Simulation summary

RPBE run on WNi4 in I4/m, compare: elements finished: RPBE band gap = 0.00 eV